Computed values

[r²SCAN] Mg3Pd2Zn4 [C2/m]: average QTAIM atomic volume of Mg = 6.5 Å^3, average QTAIM atomic volume of Pd = 25.4 Å^3, average QTAIM atomic volume of Zn = 18.8 Å^3